formula; system; theory; remark; Si 2p3/2 binding energy (referenced to the Fermi level, calibrated to one measured line) [eV]; binding energy offset of the silicon 2p3/2 photoemission peak from the substrate's own peak [eV]
bare CoSi2(111), ending in a Si-Co-Si trilayer; "surface Si atom (bonded to 2 Co and Si, and to O of the adsorbate; 0.2 Å above the adsorbate-free surface's top heavy atom; one of 2 alike) beside reacted O2 (split into 2 × O (on Si)), coverage 0.91 per nm²"; PBEsol ΔSCF on r2SCAN+rVV10 geometries; "its lab check passed, but had no case like this; other products may be lower"; 99.45; -0.13